Crystal	Space group	Method	Remark	Result
Cu$_{2}$InAlTe$_{4}$	I$\bar{4}$2m	r2SCAN+SOC	The undoped crystal's own electrons and holes change the coefficient by 10 μV/K or more up to 10¹⁸ per cm³ at 600 K and up to 10¹⁹ at 900 K, and the second set's often at heavier doping and lower temperature too. Those values, of which some even have their sign reversed, hang on the gap, and on giving electrons and holes the same relaxation time. r2SCAN usually makes a gap too narrow. HSE06 gives these bands a gap of 1.00 eV	thermoelectric power of the undoped crystal at 300 K with density-of-states scattering -643 μV K⁻¹; thermoelectric power of the undoped crystal at 600 K with density-of-states scattering -365 μV K⁻¹; thermoelectric power of the undoped crystal at 900 K with density-of-states scattering -256 μV K⁻¹
TlAgS	Pnma	HSE06+SOC	-	thermoelectric power of the undoped crystal at 600 K with density-of-states scattering -587 μV K⁻¹; thermoelectric power of the undoped crystal at 900 K with density-of-states scattering -433 μV K⁻¹